Calculated properties

According to HSE06 ΔSCF on r2SCAN+rVV10 geometries, a C atom (bonded to H and 2 C; one of 4 alike) of intact adsorbed benzotriazole on fluorinated monoclinic HfO2(-111), with 18.3 F per nm² (coverage 0.76 per nm²) (remark: not checked against measurements; the surface is metastable, as it has a lower form; a bond of the surface opens) has a core-level C 1s binding-energy shift (relative to C bonded to H and 2 C in gaseous benzotriazole, a mean over 4 such atoms) of 1.10 eV. At the PBEsol ΔSCF on r2SCAN+rVV10 geometries level, a C atom (in a molecule with no bond to the surface; bonded to 3 H and O; one of 3 alike) of intact adsorbed SiMe(OMe)3 on α-cristobalite SiO2(101) with 4.9 single silanols per nm² (coverage 0.61 per nm²) (remark: not checked against measurements) shows a core-level C 1s binding-energy shift (relative to C bonded to 3 H and O in gaseous SiMe(OMe)3) of 0.30 eV. At the PBEsol ΔSCF on r2SCAN+rVV10 geometries level, a C atom (in C4H12NSi; bonded to 3 H and N; one of 2 alike) of the adsorbed product of the step SiMe2(NMe2)2 → SiMe2(NMe2)* + NMe2* on clean α-Al2O3(0001) surface (coverage = 0.73/nm2) (remark: not checked against measurements; the product may have lower forms) shows a C 1s CLS (ref.: C bonded to 3 H and 1 N in BDMADMS gas) of -0.37 eV.